PBE0-D3(BJ)/SMD//B3LYP-D4 gives HF2⁻/NH4⁺ attack on the Si–N bond of Si(OSiH3)(NH2)2–NHSiH3 (SiON cluster model) in water (3 further explicit waters, etchant at 1 mol/L, its parts already together, associative path) (remark: this method missed its lab check) a ΔG(separated reactants → adduct IM3) at 25 °C of -51.6 kJ mol⁻¹, a Gibbs free energy of the fourth transition state (2 H transfers) relative to the separated reactants at 25 °C of -11.1 kJ mol⁻¹, a free energy ΔG of the fourth reaction intermediate referenced to infinitely separated reactants (adduct, 25 °C) of -16.9 kJ mol⁻¹, a ΔG of TS5 (Si–N cleavage) vs. separated reactants at 25 °C of 6.2 kJ mol⁻¹ and a ΔGPC relative to isolated reactants (T = 25 °C) of -81.8 kJ mol⁻¹.

LC-ωPBE-D3(BJ)/SMD//B3LYP-D4 gives the aqueous cleavage of the Si-B bond of SiF3-BH3⁻ (a cluster model of boron-doped silicon) by OH⁻ (3 further explicit waters, etchant at 1 mol/L, associative path) (remark: this method missed its lab check; continuum solvation is poor at so high a charge) a ΔG(separated reactants → adduct IM3) at 25 °C of 3.8 kJ mol⁻¹ and a ΔGPC relative to isolated reactants (T = 25 °C) of -100.2 kJ mol⁻¹.

PBE0-D3(BJ)/SMD//B3LYP-D4 predicts that rupture of the Si–O bond of Si(OSiH3)2F-OSiH3 (a molecular model of SiO2) by F⁻-assisted water attack in aqueous medium (3 further explicit waters, etchant at 1 mol/L, associative path) (remark: this method missed its lab check) has a ΔG(separated reactants → adduct IM3) at 25 °C of 54.7 kJ mol⁻¹.

ωB97M-V/SMD//B3LYP-D4 predicts that the H3PO4-aided Si-O hydrolysis step in aqueous etching of Ti silicate (cluster model SiF3-OTi(OH)3) (3 further explicit waters, etchant at 1 mol/L, associative path) (remark: this method missed its lab check; includes the metal's uptake of water; the metal may hold too few waters; forms with a further bridge, which can be much lower, were left out) has a ΔG(separated reactants → adduct IM3) at 25 °C of 2.7 kJ mol⁻¹, a free-energy change at 25 °C on going from the separated reactants to the fourth transition state (in which Si–O breaks and H is transferred) of 33.1 kJ mol⁻¹ and a ΔGPC relative to isolated reactants (T = 25 °C) of 18.0 kJ mol⁻¹.

ωB97M-V/C-PCM//B3LYP-D4 predicts that H3PO4-assisted hydrolysis of the Si–N bond in the silicon nitride cluster model SiF3-NHSi(OH)3 in aqueous solution (3 further explicit waters, etchant at 1 mol/L, associative path) (remark: this method missed its lab check) has a ΔG(separated reactants → adduct IM3) at 25 °C of -24.3 kJ mol⁻¹, a free energy ΔG of the fourth reaction intermediate referenced to infinitely separated reactants (adduct, 25 °C) of -19.1 kJ mol⁻¹, a free-energy difference at 25 °C (fifth intermediate, an adduct, minus separated reactants) of 30.6 kJ mol⁻¹, a ΔG(TS6, Si–O cleavage) vs. separated reactants at 25 °C of 32.1 kJ mol⁻¹, a Gibbs free energy of intermediate 6 (adduct) relative to the separated reactants at 25 °C of -10.5 kJ mol⁻¹ and a TS7 Gibbs energy relative to the reactant asymptote, Si-N bond rupture, 25 °C of -0.6 kJ mol⁻¹.

ωB97M-V/C-PCM//B3LYP-D4 predicts that the attack of HF(aq) that breaks the Si–N bond of SiF3-NHSiH3 (a cluster representing silicon nitride) (1 further explicit water, etchant at 1 mol/L, associative path) (remark: this method missed its lab check) has a ΔG(separated reactants → adduct IM3) at 25 °C of -37.0 kJ mol⁻¹ and a ΔGPC relative to isolated reactants (T = 25 °C) of -61.4 kJ mol⁻¹.

ωB97M-V/SMD//B3LYP-D4 gives the attack of H3PO4(aq) that breaks the Si–N bond of SiF3-NHSiH3 (a cluster representing silicon nitride) (1 further explicit water, etchant at 1 mol/L, associative path) (remark: this method missed its lab check) a ΔG(separated reactants → adduct IM3) at 25 °C of -29.9 kJ mol⁻¹, a free energy of the fourth TS referenced to the isolated reactants, Si-N breaking, 2 H transferred, T = 25 °C of 20.7 kJ mol⁻¹ and a ΔGPC relative to isolated reactants (T = 25 °C) of -51.5 kJ mol⁻¹.

ωB97M-V/SMD//B3LYP-D4 predicts that the breaking of the silicon-silicon bond in Si(SiH3)F2-SiH3 (a molecular model of silicon) by the F⁻ ion in water (6 further explicit waters, etchant at 1 mol/L, associative path) (remark: this method missed its lab check) has a ΔG(INT3) vs. separated reactants (bond broken, new group on the center, 25 °C) of 20.9 kJ mol⁻¹, a Gibbs free energy of the fourth transition state (2 H transfers) relative to the separated reactants at 25 °C of 21.6 kJ mol⁻¹ and a ΔGPC relative to isolated reactants (T = 25 °C) of -140.3 kJ mol⁻¹.

LC-ωPBE-D3(BJ)/SMD//B3LYP-D4 gives the aqueous cleavage of the Si-N bond of SiCl(OH)2-NHSiH3 (a cluster model of nitride with leftover Cl) by HO2⁻ (keeping its O-O bond) (3 further explicit waters, etchant at 1 mol/L, associative path) (remark: this method missed its lab check) a ΔG(separated reactants → adduct IM3) at 25 °C of 14.2 kJ mol⁻¹, a ΔG(isolated reactants → Si–N cleavage TS4) at 25 °C of 16.8 kJ mol⁻¹ and a ΔGPC relative to isolated reactants (T = 25 °C) of -26.5 kJ mol⁻¹.